## 1T-HfS2 in P-3m1, -1.5% biaxial strain in the (0001) plane
optB88-vdW results
calculated energy gap: 1.01 eV
experiment: unstrained HfS2 (P-3m1): band gap = 1.9 eV